Compound; Method; Remark; Result
formation of cyclo[C(CCH)CHCHCHCH]* and H* from cyclo[C(CHCH)CHCHCHCH]* on the CoAl(110) facet with Al/Co termination; harmonic transition-state theory on RPBE//rev-vdW-DF2; -; "log10 of the forward rate constant in s⁻¹ (200 °C) 5.8; log10 of the forward rate constant in s⁻¹ (300 °C) 7.1; log10 of the forward rate constant in s⁻¹ (400 °C) 8.0; log10 of the backward rate constant in s⁻¹ (300 °C, per site at unit coverages) 3.4"
Co(CO)₂(a) → Co(CO)(a) + CO(a) on the cobalt (0001) surface; harmonic transition-state theory on RPBE//rev-vdW-DF2; -; "log10 of the forward rate constant in s⁻¹ (200 °C) 10.4; log10 of the forward rate constant in s⁻¹ (300 °C) 10.9; log10 of the forward rate constant in s⁻¹ (400 °C) 11.3; log10 of the backward rate constant in s⁻¹ (300 °C, per site at unit coverages) 11.7"
surface reaction Ru(CO)₄(ads) + O(ads) → Ru(CO)₃(ads) + CO₂(ads) on Ru(0001); harmonic transition-state theory on optB88-vdW//rev-vdW-DF2; "the same calculation in rev-vdW-DF2 missed its lab check on barriers; only an estimate, as no saddle converged"; "log10 of the forward rate constant in s⁻¹ (200 °C, per site at unit coverages) -4.2; log10 of the forward rate constant in s⁻¹ (300 °C, per site at unit coverages) -1.1; log10 of the forward rate constant in s⁻¹ (400 °C, per site at unit coverages) 1.1; log10 of the backward rate constant in s⁻¹ (300 °C, per site at unit coverages) 6.6"
reaction Mo(Cp)* → Mo* + (Cp)* on Mo(111); harmonic transition-state theory on RPBE//rev-vdW-DF2; DFT didn't follow the whole path; "log10 of the forward rate constant in s⁻¹ (200 °C) -3.2; log10 of the forward rate constant in s⁻¹ (300 °C) -0.5; log10 of the forward rate constant in s⁻¹ (400 °C) 1.4; log10 of the backward rate constant in s⁻¹ (300 °C, per site at unit coverages) 5.7"
the reaction CHCH2OH* → CCH2OH* + H* on Ir(111); harmonic transition-state theory on rev-vdW-DF2; this method missed its lab check on barriers; "log10 of the forward rate constant in s⁻¹ (200 °C) 9.9; log10 of the forward rate constant in s⁻¹ (300 °C) 10.4; log10 of the forward rate constant in s⁻¹ (400 °C) 10.8; log10 of the backward rate constant in s⁻¹ (300 °C, per site at unit coverages) 4.5"
the reaction Ta(CH3CH(CH2)CH3)Cl4* → Ta(CH3C(CH2)CH3)Cl4* + H* on Al-terminated Al3Ta(110); harmonic transition-state theory on RPBE//rev-vdW-DF2; the barrier may be too low, as DFT didn't follow the whole path; "log10 of the forward rate constant in s⁻¹ (200 °C) 2.7; log10 of the forward rate constant in s⁻¹ (300 °C) 4.5; log10 of the forward rate constant in s⁻¹ (400 °C) 5.7; log10 of the backward rate constant in s⁻¹ (300 °C, per site at unit coverages) 7.8"
the reaction C2H6* → 2 CH3* on Ru/Si-terminated CsCl-type RuSi(110); harmonic transition-state theory on r2SCAN+rVV10//rev-vdW-DF2; the same calculation in rev-vdW-DF2 missed its lab check on barriers; "log10 of the forward rate constant in s⁻¹ (200 °C) -16.6; log10 of the forward rate constant in s⁻¹ (300 °C) -11.8; log10 of the forward rate constant in s⁻¹ (400 °C) -8.4; log10 of the backward rate constant in s⁻¹ (300 °C, per site at unit coverages) -5.3; log10 of the reaction probability per collision from the gas (300 °C) -23.5"
elementary step SiBr₃I* + * → SiBr₂I* + Br* on NbSi₂(101̄2) with Si termination; harmonic transition-state theory on optB88-vdW//rev-vdW-DF2; "the same calculation in rev-vdW-DF2 missed its lab check on barriers; only an estimate, as no saddle converged"; "log10 of the forward rate constant in s⁻¹ (200 °C) 8.6; log10 of the forward rate constant in s⁻¹ (300 °C) 9.3; log10 of the forward rate constant in s⁻¹ (400 °C) 9.8; log10 of the backward rate constant in s⁻¹ (300 °C, per site at unit coverages) -3.8; log10 of the reaction probability per collision from the gas (300 °C) -1.7"
dissociation of adsorbed CH₃C(O)CHC(CH₂)O into adsorbed CH₂C(O)CHC(CH₂)O and H on Rh(111); harmonic transition-state theory on r2SCAN+rVV10//rev-vdW-DF2; "the same calculation in rev-vdW-DF2 missed its lab check on barriers; the slab's lower magnetic state isn't used"; "log10 of the forward rate constant in s⁻¹ (200 °C) 11.3; log10 of the forward rate constant in s⁻¹ (300 °C) 11.5; log10 of the forward rate constant in s⁻¹ (400 °C) 11.6; log10 of the backward rate constant in s⁻¹ (300 °C, per site at unit coverages) 7.1"
surface reaction Si₂H₆_ads + F_ads → SiH₃SiH₂_ads + HF_ads on Si-terminated C54-TiSi₂(111); harmonic transition-state theory on optB88-vdW//rev-vdW-DF2; the same calculation in rev-vdW-DF2 missed its lab check on barriers; "log10 of the forward rate constant in s⁻¹ (200 °C, per site at unit coverages) -5.0; log10 of the forward rate constant in s⁻¹ (300 °C, per site at unit coverages) -1.9; log10 of the forward rate constant in s⁻¹ (400 °C, per site at unit coverages) 0.3; log10 of the backward rate constant in s⁻¹ (300 °C, per site at unit coverages) 5.3"
decomposition of surface-bound CHCHC to surface-bound CHC and CH on silicon-terminated tetragonal WSi₂(112); harmonic transition-state theory on optB88-vdW//rev-vdW-DF2; "the same calculation in rev-vdW-DF2 missed its lab check on barriers; a much lower path may exist"; "log10 of the forward rate constant in s⁻¹ (200 °C) -10.9; log10 of the forward rate constant in s⁻¹ (300 °C) -6.7; log10 of the forward rate constant in s⁻¹ (400 °C) -3.8"
the reaction SiClI3* → SiClI2* + I* on Si-terminated ZrSi2(021) (axes c < a < b); harmonic transition-state theory on optB88-vdW//rev-vdW-DF2; "the same calculation in rev-vdW-DF2 missed its lab check on barriers; the path may rise further; only an estimate, as no saddle converged"; "log10 of the forward rate constant in s⁻¹ (200 °C) 12.9; log10 of the forward rate constant in s⁻¹ (300 °C) 12.7; log10 of the forward rate constant in s⁻¹ (400 °C) 12.6; log10 of the backward rate constant in s⁻¹ (300 °C, per site at unit coverages) -1.7; log10 of the reaction probability per collision from the gas (300 °C) 0.0"
reaction Mo(N(CH3)2)4(NH)* → Mo(N(CH3)2)3(NH)* + N(CH3)2* on Mo/N-terminated β-Mo2N(001); harmonic transition-state theory on rev-vdW-DF2; this method missed its lab check on barriers; "log10 of the forward rate constant in s⁻¹ (200 °C) 9.9; log10 of the forward rate constant in s⁻¹ (300 °C) 10.4; log10 of the forward rate constant in s⁻¹ (400 °C) 10.8; log10 of the backward rate constant in s⁻¹ (300 °C, per site at unit coverages) 0.3"
surface step Al(C₂H₅)₃Cl* + Ti(CH₃)Cl₂* → Al(C₂H₅)₂Cl* + Ti(C₂H₅)(CH₃)Cl₂* on the aluminum-terminated (110) face of Al₃Ti; harmonic transition-state theory on RPBE//rev-vdW-DF2; "the saddle is only one stage's, and another may be higher; the barrier may be too low, as DFT didn't follow the whole path; DFT didn't follow the whole path"; "log10 of the forward rate constant in s⁻¹ (200 °C, per site at unit coverages) 2.1; log10 of the forward rate constant in s⁻¹ (300 °C, per site at unit coverages) 3.7; log10 of the forward rate constant in s⁻¹ (400 °C, per site at unit coverages) 4.9; log10 of the backward rate constant in s⁻¹ (300 °C, per site at unit coverages) 3.5"
surface decomposition of MoI₂* to MoI* + I* on the Si termination of tetragonal-phase MoSi₂(112); harmonic transition-state theory on optB88-vdW//rev-vdW-DF2; the same calculation in rev-vdW-DF2 missed its lab check on barriers; "log10 of the forward rate constant in s⁻¹ (200 °C) 8.7; log10 of the forward rate constant in s⁻¹ (300 °C) 9.3; log10 of the forward rate constant in s⁻¹ (400 °C) 9.8; log10 of the backward rate constant in s⁻¹ (300 °C, per site at unit coverages) 10.1"
Ta((CH₃)₃CNH)(NH₃)* dissociation to Ta(NH₃)* + (CH₃)₃CNH* on ε-TaN(101̄1) (N-terminated); harmonic transition-state theory on optB88-vdW//rev-vdW-DF2; the same calculation in rev-vdW-DF2 missed its lab check on barriers; "log10 of the forward rate constant in s⁻¹ (200 °C) 3.7; log10 of the forward rate constant in s⁻¹ (300 °C) 5.4; log10 of the forward rate constant in s⁻¹ (400 °C) 6.6; log10 of the backward rate constant in s⁻¹ (300 °C, per site at unit coverages) 5.0"